Calculated properties

At the DFT-PBEsol level, the Ru$_{V}$ defect in trigonal Hf$_{3}$Ti$_{2}$VN$_{6}$ in P3m1 (site fraction 1/4) shows a lattice constant a of 3.092 Å, a lattice constant c of 14.92 Å, a mean distance from the doped site to its 6 nearest neighbours of 2.131 Å and a change in volume per atom of 0.689 %. At the PET-OMat-S (machine-learned potential) level, hexagonal Ti$_{2}$RhPtGa$_{2}$ in P$\bar{6}$m2 shows a formation energy of -0.76 eV/atom. According to TPSS, the V$_{Rh}$ (q = 0) defect (4-fold site) in hexagonal ScRh$_{6}$As$_{4}$ in P$\bar{6}$m2 (33-atom host supercell, chemical potentials taken from the elemental phases) (remark: doubtful: it includes the strain energy of another functional's geometry) has a formation energy of 0.77 eV. According to vdW-DF-cx, Re substituting for Se (site 2 of 2) in gamma-GaSe in R3m (1 in 14) (remark: doubtful: differences from other cells or methods may come from unequal k-meshes, smearings or other settings) has a largest spin moment on one atom of 2.545 μB. At the r²SCAN+rVV10 level, As substituting for Co in Co2AlSi2 in P-3m1 (8.33% As) shows a density of states within about 0.4 eV of the Fermi level of 0.256 states/eV per atom. According to r²SCAN+D3(BJ), the V$_{F}$ (q = 0) defect (site 3 of 3) in orthorhombic CsSc$_{2}$F$_{7}$ in Cmmm (simulation box of 30 atoms) has a computed widest gap near the Fermi level of 6.576 eV and a computed gap between filled and empty levels of 0.000 eV. At the DFT (r2SCAN) level, the Sb$_{Al}$ (q = 0) defect (site 4 of 6) in rhombohedral GaAl$_{6}$As$_{6}$Sb in R3m (42-atom host supercell, chemical potentials taken from the elemental phases) shows a formation energy of 2.93 eV. At the HSEsol level, tetragonal Ti$_{2}$Pt$_{9}$Ge in P4/mmm shows a density of states within about 0.4 eV of the Fermi level of 0.265 states/eV per atom. At the hybrid DFT (HSE06) level, a tetragonal Rb$_{2}$TeO$_{2}$F$_{4}$(101) slab in I4/m (film thickness 5.1 Å) shows a computed smallest direct gap of 5.525 eV. At the r²SCAN+SOC level, the (001) surface of ZrPtSi2 in Cmcm (3.9 Å film) (remark: doubtful: it includes the strain energy of another functional's geometry) shows a surface energy of 1.63 J/m2. According to r²SCAN+D3(BJ)-ATM, a monoclinic CuP$_{4}$(010) slab in P2$_{1}$/c (film thickness 4.8 Å) has a density of states within about 0.2 eV of the Fermi level of 0.420 states/eV per atom. At the DFT-PBEsol level, the Se$_{As}$ defect in trigonal In$_{5}$GaAsSb$_{5}$ in P3m1 (site fraction 1/4) shows a substitution energy of -0.25 eV. According to PET-OMat-S (machine-learned potential), tetragonal ordered CaRu$_{2}$BSn$_{0.5}$Si$_{1.5}$ in I4mm has a shear modulus (Hill average) of 80.09 GPa, a Young's modulus (Hill average) of 200.2 GPa, a highest zone-centre vibration of the computed cell of 709.2 cm⁻¹, an energy of mixing from CaRu2BSi2 and CaRu2BSn2 in the P4/mmm structure of 12.80 meV/atom, a Poisson's ratio (Hill average) of 0.250 and a longitudinal speed of sound in a polycrystal of 6.261 km/s. At the DFT-PBEsol level, the Pb$_{Ge}$ defect (site 1 of 2) in tetragonal La$_{8}$Ge$_{5}$Te in I$\bar{4}$ (site fraction 1/10) shows a density of states within about 0.4 eV of the Fermi level of 0.717 states/eV per atom. At the hybrid DFT (HSE06) level, Mo substituting for Ge in Zr3GeO8 in I-42m (1 in 4) (remark: doubtful: differences from other cells or methods may come from unequal k-meshes, smearings or other settings) shows a largest spin moment on one atom of 1.184 μB. At the MS-PBEl level, an orthorhombic WPd$_{3}$(100) slab in Pmmn (film thickness 6.8 Å) shows a computed band gap of 0.00 eV. At the DFT-PBEsol level, the In$_{Mg}$ (q = 0) defect (next to 4 In, 6 Mg and 2 Zn) in monoclinic ordered Mg$_{2.5}$Zn$_{0.5}$In in C2/m (simulation box of 32 atoms) shows a density of states within about 0.4 eV of the Fermi level of 0.378 states/eV per atom. At the MACE-MPA-0 (machine-learned potential) level, orthorhombic GaAlNP in Pmc2$_{1}$ shows a bulk modulus of 94 GPa. According to BEEF-vdW, V substituting for Cu in orthorhombic Cu2GeSe3 in Imm2 (1 in 10) has a density of states within about 0.4 eV of the Fermi level of 0.216 states/eV per atom, a spin polarisation near the Fermi level of 14.00 %, a net spin moment of the cell of 2.083 μB and a largest spin moment on one atom of 2.000 μB. At the DFT (r2SCAN) level, a monoclinic AgBS$_{2}$(100) slab in P2$_{1}$ (film thickness 13.0 Å) (remark: doubtful: this method may have relaxed the cell to another structure than the given one) shows an ionization potential of 5.91 eV. According to PET-OMAD-S (machine-learned potential), the Sn$_{Zr}$ defect in monoclinic ZrSi$_{2}$ in C2/c (site fraction 1/10) has a substitution energy of 4.78 eV. According to DFT (LDA), monoclinic Cu$_{2}$CdSnSeTe$_{3}$ in Cm has a computed widest gap near the Fermi level of 0.421 eV and a computed gap between filled and empty levels of 0.000 eV. At the SevenNet-0 (machine-learned potential) level, Mn substituting for Sb in Sc4SbS3 in P63/mmc (1 in 6) shows a substitution energy of 3.20 eV. According to r²SCAN+rVV10, the V$_{Fe}$ (q = 0) defect in hexagonal Hf$_{2}$Fe$_{3}$Sn in P6$_{3}$/mmc (simulation box of 36 atoms) (remark: doubtful) has a net spin moment of the cell of 26.98 μB. At the DFT (r2SCAN) level, a tetragonal Ti$_{5}$Pd$_{3}$(110) slab in P4/mmm (film thickness 10.2 Å) shows a density of states within about 0.2 eV of the Fermi level of 0.923 states/eV per atom. According to DFT (r2SCAN), the V$_{La}$ (q = 0) defect (next to 10 La and 2 Mg) in cubic MgLa$_{7}$ in Fm$\bar{3}$m (simulation box of 32 atoms) has a density of states within about 0.4 eV of the Fermi level of 1.332 states/eV per atom. At the DFT (r2SCAN) level, Ti substituting for Ca in Ca2MgCu4Si3 in C222 (1 in 6) shows a density of states within about 0.4 eV of the Fermi level of 0.417 states/eV per atom. According to DFT-PBEsol, Cu5Al4 in I4/mmm has a density of states within about 0.4 eV of the Fermi level of 0.313 states/eV per atom. At the PBEsol+SOC level, RbNiC2N2Cl in I4/mmm shows a largest spin moment on one atom of 1.463 μB and a largest orbital moment on one atom, in size of 0.100 μB. According to DFT (r2SCAN), the Sn$_{Bi}$ defect in rhombohedral NaBiZr$_{2}$O$_{6}$ in R3 (site fraction 1/4) (remark: doubtful: the cell isn't fully relaxed) has a substitution energy of 0.44 eV. At the PBE0@PBE level, monoclinic KHgS in C2/m shows a computed band gap of 2.32 eV. At the GW (G0W0@HSE06) level, the V$_{Hf}$ (q = 0) defect in tetragonal ordered Hf$_{0.5}$Zr$_{0.5}$O$_{2}$ in I4$_{1}$md (simulation box of 24 atoms) (remark: doubtful) shows a computed widest gap near the Fermi level of 2.717 eV.